DFT results

Al(C2H5)2(acac) adsorbed on Al-terminated RuAl(100), acac: acetylacetonate | detailed balance with unit sticking on rev-vdW-DF2 (remark: this method missed its lab check on binding energies) | desorption rate constant at 200 °C, log10(k/s⁻¹) -8.0 | desorption rate constant at 300 °C, log10(k/s⁻¹) -3.0 | desorption rate constant at 400 °C, log10(k/s⁻¹) 0.5
Si2H6/NiSi(111) with mixed Ni/Si termination | detailed balance with unit sticking on rev-vdW-DF2 (remark: this method missed its lab check on binding energies; some starts fell apart, so it may be short-lived) | desorption rate constant at 200 °C, log10(k/s⁻¹) 12.2 | desorption rate constant at 300 °C, log10(k/s⁻¹) 12.9 | desorption rate constant at 400 °C, log10(k/s⁻¹) 13.4
(CH3)3CNH2/Mo(110) adsorption system | detailed balance with unit sticking on rev-vdW-DF2 (remark: this method missed its lab check on binding energies) | desorption rate constant at 200 °C, log10(k/s⁻¹) 3.3 | desorption rate constant at 300 °C, log10(k/s⁻¹) 5.6 | desorption rate constant at 400 °C, log10(k/s⁻¹) 7.2
Pt(acac)2 adsorbed on Si-terminated PtSi(011) (axes b < a < c), acac: acetylacetonate | detailed balance with unit sticking on rev-vdW-DF2 (remark: this method missed its lab check on binding energies) | desorption rate constant at 200 °C, log10(k/s⁻¹) -4.2 | desorption rate constant at 300 °C, log10(k/s⁻¹) -0.4 | desorption rate constant at 400 °C, log10(k/s⁻¹) 2.3
HiPr-amd adsorbed on Al/Co-terminated CoAl(110), HiPr-amd: N,N'-diisopropylacetamidine | detailed balance with unit sticking on optB88-vdW//rev-vdW-DF2 (remark: the same calculation in rev-vdW-DF2 missed its lab check on binding energies; the program warned about an electronic state) | desorption rate constant at 200 °C, log10(k/s⁻¹) 3.6 | desorption rate constant at 300 °C, log10(k/s⁻¹) 6.6 | desorption rate constant at 400 °C, log10(k/s⁻¹) 8.7
Rh(CH2CHCHCH2)Cp adsorbed on Rh(111) | detailed balance with unit sticking on optB88-vdW//rev-vdW-DF2 (remark: the same calculation in rev-vdW-DF2 missed its lab check on binding energies; some starts fell apart, so it may be short-lived) | desorption rate constant at 200 °C, log10(k/s⁻¹) -12.2 | desorption rate constant at 300 °C, log10(k/s⁻¹) -7.0 | desorption rate constant at 400 °C, log10(k/s⁻¹) -3.4
SiI2 on the Si-terminated (10-12) surface of TaSi2 | detailed balance with unit sticking on RPBE//rev-vdW-DF2 (remark: the same calculation in rev-vdW-DF2 missed its lab check on binding energies; some starts fell apart, so it may be short-lived) | desorption rate constant at 200 °C, log10(k/s⁻¹) 3.8 | desorption rate constant at 300 °C, log10(k/s⁻¹) 6.1 | desorption rate constant at 400 °C, log10(k/s⁻¹) 7.7
O3/Ir(211) adsorption system | detailed balance with unit sticking on rev-vdW-DF2 (remark: this method missed its lab check on binding energies; a stray imaginary mode, so a lower structure may lie near; some starts fell apart, so it may be short-lived) | desorption rate constant at 200 °C, log10(k/s⁻¹) -22.1 | desorption rate constant at 300 °C, log10(k/s⁻¹) -15.6 | desorption rate constant at 400 °C, log10(k/s⁻¹) -11.0
BBr3/W(110) adsorption system | detailed balance with unit sticking on optB88-vdW//rev-vdW-DF2 (remark: the same calculation in rev-vdW-DF2 missed its lab check on binding energies; some starts fell apart, so it may be short-lived) | desorption rate constant at 200 °C, log10(k/s⁻¹) 8.5 | desorption rate constant at 300 °C, log10(k/s⁻¹) 9.8 | desorption rate constant at 400 °C, log10(k/s⁻¹) 10.7
Al(C2H5)2I/Al3Sc(111) with mixed Al/Sc termination | detailed balance with unit sticking on optB88-vdW//rev-vdW-DF2 (remark: the same calculation in rev-vdW-DF2 missed its lab check on binding energies; an adsorbate has partly split; some starts fell apart, so it may be short-lived) | desorption rate constant at 200 °C, log10(k/s⁻¹) -3.1 | desorption rate constant at 300 °C, log10(k/s⁻¹) 0.6 | desorption rate constant at 400 °C, log10(k/s⁻¹) 3.1
adsorbed HBr on Si-terminated C54-TiSi2(111) | detailed balance with unit sticking on rev-vdW-DF2 (remark: this method missed its lab check on binding energies) | desorption rate constant at 200 °C, log10(k/s⁻¹) 11.9 | desorption rate constant at 300 °C, log10(k/s⁻¹) 12.3 | desorption rate constant at 400 °C, log10(k/s⁻¹) 12.5
CH3CH(CH3)NCHCH3 adsorbed on Al/Ni-terminated NiAl(110) | detailed balance with unit sticking on optB88-vdW//rev-vdW-DF2 (remark: the same calculation in rev-vdW-DF2 missed its lab check on binding energies) | desorption rate constant at 200 °C, log10(k/s⁻¹) 6.5 | desorption rate constant at 300 °C, log10(k/s⁻¹) 8.3 | desorption rate constant at 400 °C, log10(k/s⁻¹) 9.6